TM gives V substituting for Si in AlSiCN in P3m1 (1 in 18) a M_tot per cell of 1 μ_B and a max. atomic spin moment m_s of 0.899 μ_B. r2SCAN+rVV10 gives Ge at the Mo position (Ge_Mo) in monoclinic zinc molybdate (on 1 of 4 sublattice sites) a M_tot per cell of 2 μ_B and a max. atomic spin moment m_s of 0.739 μ_B. PBEsol gives vanadium at the Zn position (site 2 of 2) in Cd2ZnTe3 in P1 (on 1 of 4 sublattice sites) (remark: doubtful: the moment doesn't fit the electron count, so bands are partly filled on this k-mesh) a M_tot per cell of 2.894 μ_B and a max. atomic spin moment m_s of 2.457 μ_B. r²SCAN predicts that a neutral As vacancy (site 1 of 5) in GaAl6P2As5 in R3m (42-atom cell) (remark: doubtful: the moment doesn't fit the electron count, so bands are partly filled on this k-mesh) has a M_tot per cell of 0.875 μ_B and a max. atomic spin moment m_s of 0.098 μ_B.